Computed values

[PBE0-D3(BJ)//ωB97X-D3(BJ)] gaseous AlHEt, name: ethylhydridoaluminium: adiabatic IE = 6.59 eV
[r2SCAN-D4//ωB97X-D3(BJ)] gaseous N2H, name: diazenyl radical (remark: the neutral has a lower form): adiabatic IE = 8.53 eV